{"compound": "NaSr2AcO4", "space_group": "P2/m, monoclinic", "method": "r2SCAN", "electron effective mass [m₀]": 0.62}
{"compound": "Ca2NiRh3Si4", "space_group": "P-4m2, tetragonal", "method": "r2SCAN", "EFG tensor eigenvalue V_zz for Ca [×10²¹ V/m²]": 1.42, "asymmetry parameter η of the Ca EFG tensor": 0.11, "magnitude of C_Q(Ca) [MHz]": 1.40, "highest ν_NQR(Ca) [MHz]": 0.300, "EFG tensor eigenvalue V_zz for Ni [×10²¹ V/m²]": -0.73, "asymmetry parameter η of the Ni EFG tensor": 0.00}
{"compound": "FeRh5Ga2", "space_group": "I4/mmm, tetragonal", "method": "r2SCAN", "heat of formation [eV per atom]": -0.38}
{"compound": "C16H11NO2", "space_group": "P-1", "method": "r2SCAN+rVV10", "mean net atomic charge of C from Bader analysis [e]": 0.15, "mean net atomic charge of H from Bader analysis [e]": 0.13, "mean net atomic charge of O from Bader analysis [e]": -1.24, "mean net atomic charge of N from Bader analysis [e]": -1.34}
{"compound": "BiScS3", "space_group": "P2_1/m, monoclinic", "method": "r2SCAN+rVV10", "calculated direct gap E_g^dir [eV]": 1.58, "calculated SOC-corrected band gap [eV]": 1.05}
{"compound": "Ti2Ir2In", "space_group": "P4/mbm, tetragonal", "method": "r2SCAN", "number of 5p electrons per indium atom in filled states": 2.4, "DOS-weighted average of E − E_F over occupied In 5p states [eV]": -3.49}
{"compound": "Na2MgNpSe4", "space_group": "P2/m, monoclinic", "method": "r2SCAN", "EFG tensor eigenvalue V_zz for Mg [×10²¹ V/m²]": -0.22, "asymmetry parameter η of the Mg EFG tensor": 0.86, "magnitude of C_Q(Mg) [MHz]": 1.07, "highest ν_NQR(Mg) [MHz]": 0.289}
{"compound": "Li4TlInBi2", "space_group": "P4/mmm", "method": "r2SCAN", "DOS at E_F with SOC [per eV per atom]": 0.03}